According to DFT-PBE, neutral C in an interstitial position (C(i)) in ordered Sn0.5Ge0.5 [Fmmm, no. 69] (under +3% of biaxial strain in the (001) plane, 36-atom cell) has a maximum atomic displacement in the host lattice of 0.669 Å.
According to DFT-PBE, neutral H in an interstitial position (H(i)) in ordered InSb0.75As0.25 [P-43m, no. 215] (32-atom cell) has a maximum atomic displacement in the host lattice of 0.665 Å.
According to DFT-PBEsol, a neutral O interstitial in RhO2 [P42/mnm] (24-atom cell) has a maximum atomic displacement in the host lattice of 0.677 Å.
According to DFT-PBEsol, neutral O in an interstitial position (O(i)) in CuH (copper(I) hydride) [P63mc, no. 186] (48-atom cell) has a maximum atomic displacement in the host lattice of 0.833 Å.
At the DFT-PBE level, a neutral native O interstitial (O(i)) in ordered Mg0.5Zn0.5O [R-3m, no. 166] (under -1.6% of biaxial strain in the (0001) plane ({111} on the underlying cubic axes), 28-atom cell) shows a maximum atomic displacement in the host lattice of 0.624 Å.
According to DFT-r2SCAN, a neutral O interstitial in Ge2PbC3 [P3m1] (24-atom cell) has a maximum atomic displacement in the host lattice of 0.404 Å.
According to DFT-r2SCAN, a neutral Ni vacancy (VNi) (14-fold site) in Ni20B6Sn3 [Fm-3m, no. 225] (29-atom cell) has a maximum atomic displacement in the host lattice of 0.118 Å.
At the DFT-r2SCAN level, neutral H in an interstitial position (H(i)) in InGaO3 [R3c, no. 161] (40-atom cell) shows a maximum atomic displacement in the host lattice of 0.207 Å.
According to DFT-PBEsol, a neutral native Pt interstitial (Pt(i)) in PtCuAl4 [P4/mmm, no. 123] (24-atom cell) has a maximum atomic displacement in the host lattice of 2.810 Å.
According to DFT-r2SCAN, neutral Cu in an interstitial position (Cu(i)) in half-Heusler ScPdSb [F-43m, no. 216] (24-atom cell) has a maximum atomic displacement in the host lattice of 0.041 Å.
According to DFT-PBE, neutral Cu in an interstitial position (Cu(i)) in MgHgZn2S4 [P3m1, no. 156] (32-atom cell) has a maximum atomic displacement in the host lattice of 0.144 Å.
At the DFT-PBEsol level, a neutral native Bi interstitial (Bi(i)) in KLiBi2O6 [R3, no. 146] (30-atom cell) shows a maximum atomic displacement in the host lattice of 1.760 Å.
According to DFT-PBEsol, neutral O in an interstitial position (O(i)) in Al2GaBNP3 [Amm2, no. 38] (32-atom cell) has a maximum atomic displacement in the host lattice of 0.679 Å.
According to DFT-PBEsol, a neutral native Sb interstitial (Sb(i)) in LiSbTe2 [P-3m1, no. 164] (36-atom cell) has a maximum atomic displacement in the host lattice of 3.373 Å.
According to DFT-PBE, neutral B in an interstitial position (B(i)) in face-centered cubic palladium (27-atom cell) has a maximum atomic displacement in the host lattice of 0.075 Å.
According to DFT-PBEsol, a neutral native N interstitial (N(i)) in Mg4HfN4 [P-43m, no. 215] (36-atom cell) has a maximum atomic displacement in the host lattice of 0.600 Å.
According to PBE+D3(BJ), a neutral Ti interstitial in TiSnTaS6 [P3m1] (36-atom cell) has a maximum atomic displacement in the host lattice of 0.280 Å.
At the DFT-PBE level, a neutral Cu interstitial in wurtzite ZnO [P63mc] (36-atom cell) shows a maximum atomic displacement in the host lattice of 1.100 Å.
According to DFT-r2SCAN, neutral H in an interstitial position (H(i)) in ZrReSi [P31m, no. 157] (27-atom cell) has a maximum atomic displacement in the host lattice of 0.067 Å.
At the DFT-PBEsol level, a neutral O vacancy (VO) (site 2 of 4) in ordered Hf0.25Zr0.75O2 [P-4m2, no. 115] (48-atom cell) shows a maximum atomic displacement in the host lattice of 0.192 Å.
According to DFT-PBE, neutral O in an interstitial position (O(i)) in diamond cubic elemental silicon [Fd-3m, no. 227] (32-atom cell) has a maximum atomic displacement in the host lattice of 0.414 Å.
According to rev-vdW-DF2, neutral H in an interstitial position (H(i)) in MnPS3 (manganese thiophosphate) [C2/m, no. 12] (30-atom cell) has a maximum atomic displacement in the host lattice of 0.326 Å.
At the DFT-PBE level, a neutral Au vacancy in Na2AuAs [Cmcm] (32-atom cell) shows a maximum atomic displacement in the host lattice of 0.110 Å.
According to r²SCAN+rVV10, a neutral native Se interstitial (Se(i)) in ordered W0.5Mo0.5Se2 [C2/m, no. 12] (24-atom cell) (remark: doubtful: the cells may differ in a second way, such as a distortion that only some of them made, so their differences needn't come from the stated change) has a maximum atomic displacement in the host lattice of 1.009 Å.
At the DFT-r2SCAN level, a neutral C vacancy in GeSiCSn [P63mc] (32-atom cell) shows a maximum atomic displacement in the host lattice of 0.596 Å.
According to DFT-PBEsol, a neutral native Fe interstitial (Fe(i)) in KFe2S3 [Cmcm, no. 63] (24-atom cell) (remark: doubtful) has a maximum atomic displacement in the host lattice of 0.691 Å.
At the DFT-PBEsol level, a neutral Si interstitial in LaYSi [I4/mmm] (30-atom cell) shows a maximum atomic displacement in the host lattice of 1.714 Å.
At the DFT-PBEsol level, a neutral Zr interstitial in Zr3TiO8 [I-42m] (24-atom cell) shows a maximum atomic displacement in the host lattice of 0.252 Å.
At the DFT (LDA) level, a neutral Cu interstitial in Se [P3121] (27-atom cell) shows a maximum atomic displacement in the host lattice of 0.368 Å.
According to DFT-PBEsol, a neutral native N interstitial (N(i)) in ordered Sn1.5Ge1.5N4 [R-3m, no. 166] (28-atom cell) has a maximum atomic displacement in the host lattice of 0.659 Å.
At the PBE+D3(BJ) level, a neutral S interstitial in 3R-WS2 [R3m] (36-atom cell) shows a maximum atomic displacement in the host lattice of 0.805 Å.
At the DFT (LDA) level, a neutral native O interstitial (O(i)) in SiO2 (silicon dioxide) [P3121, no. 152] (27-atom cell) shows a maximum atomic displacement in the host lattice of 0.891 Å.